Ca3ZnPS2Cl (Immm, no. 71) / SevenNet-0 (machine-learned potential) / enthalpy of formation: -1.51 eV per atom
Cd2Zn4S3Se3 (P3m1, no. 156), tellurium substituting for sulfur (site 1 of 3), 1 in 12 / rev-vdW-DF2 (remark: doubtful: it includes the strain energy of another functional's geometry) / substitution energy E_sub: 0.82 eV
CrCuMn2O4F4 (Immm) / r²SCAN+rVV10 / enthalpy of formation: -2.18 eV per atom
Y3Pd2Sn3 (P-62m, no. 189), (10-10)-oriented surface, 13.1 Å film / r²SCAN+SOC (remark: doubtful) / D(E) averaged from about 0.2 eV below to about 0.2 eV above EF: 0.584 states/eV per atom
MgCu2Zn4 (R-3m, no. 166), (0001)-oriented surface, 6.2 Å film / mBEEF (remark: doubtful) / D(E) averaged from about 0.2 eV below to about 0.2 eV above EF: 0.385 states/eV per atom
Ti4GaC2Se (P-6m2, no. 187), (11-20)-oriented surface, 7.8 Å film / HSE06 hybrid DFT / D(E) averaged from about 0.2 eV below to about 0.2 eV above EF: 0.395 states/eV per atom
Pb8S5Se3 (Pm), neutral Pb-on-S antisite (site 1 of 5), 32-atom cell / DD-r²SCANH (remark: doubtful: the moment doesn't fit the electron count, so bands are partly filled on this k-mesh) / computed energy separation between the highest filled and lowest empty states: 0.000 eV / net μ_spin per cell: 1.75 μ_B / largest on-site spin moment: 0.448 μ_B
Sc4Li2Al3Ga (Amm2, no. 38) / r2SCAN meta-GGA / atomic volume: 20.0 Å³/atom
Au5In (P4/mmm, no. 123), gallium substituting for indium, 1 in 4 / DFT (PBEsol) / D(E) averaged from about 0.4 eV below to about 0.4 eV above EF: 0.335 states/eV per atom
TaNbMoP3 (Cm, no. 8), (010)-oriented surface, 8.2 Å film / r²SCAN+SOC / work function φ: 4.24 eV
HfNb2P (Cmcm), Mo substituting for Hf, 1 in 6 / DFT (PBEsol) / D(E) averaged from about 0.4 eV below to about 0.4 eV above EF: 0.517 states/eV per atom
double perovskite Sc2MnNiO6, (010)-oriented surface, 8.0 Å film / HISS (remark: not the ground state) / CBM depth below vacuum: 4.40 eV
Pb3CdSeTe3 (Amm2, no. 38) / PET-OMat-S (machine-learned potential) / bulk modulus K: 35 GPa
Ti2Nb2CN3 (P4/mmm, no. 123), (110)-oriented surface, 4.3 Å film / SOGGA / work function φ: 3.06 eV
K2HfPoO6 (Fm-3m), Zr substituting for Hf, 1 in 4 / r2SCAN meta-GGA (remark: doubtful) / substitution energy E_sub: 0.13 eV
SrPdAuGa2 (Cmme, no. 67), neutral palladium-on-gallium antisite defect (4-fold site), 30-atom cell / HSE06 hybrid DFT / D(E) averaged from about 0.4 eV below to about 0.4 eV above EF: 0.403 states/eV per atom
Ti2CrRh (P4/mmm, no. 123), (110)-oriented surface, 4.2 Å film / vdW-DF3-opt2 / D(E) averaged from about 0.2 eV below to about 0.2 eV above EF: 1.485 states/eV per atom
tin telluride (SnTe) (Pnma, no. 62), selenium substituting for tellurium, 12.5% Se / HSE06 hybrid DFT / computed largest gap near EF: 0.663 eV / computed energy separation between the highest filled and lowest empty states: 0.663 eV; vs experiment: undoped SnTe (rock salt): band gap 0.18 eV (300 K, direct)
HfPtPd2 (Cmcm, no. 63), neutral platinum-on-hafnium antisite defect, 32-atom cell / HSE06 hybrid DFT / D(E) averaged from about 0.4 eV below to about 0.4 eV above EF: 0.275 states/eV per atom
Ca4TiN4 (P-1, no. 2), arsenic substituting for nitrogen (site 2 of 4), 1 in 16 / HSE06 hybrid DFT / computed largest gap near EF: 2.172 eV / computed energy separation between the highest filled and lowest empty states: 2.172 eV
TiVRhGa (F-43m, no. 216), (110)-oriented surface, 6.5 Å film / r²SCAN+D3(BJ)-ATM / surface formation energy: 2.45 J/m2
AlGeO3 (P-31m, no. 162), (11-20)-oriented surface, 7.3 Å film / HSE06 hybrid DFT / E_vac − E_VBM: 8.31 eV
Ba2UMnS6 (Fm-3m, no. 225) / SOGGA / atomic volume: 23.4 Å³/atom
La2ZnO4 (C2/m, no. 12) / SevenNet-0 (machine-learned potential) / enthalpy of formation: -2.87 eV per atom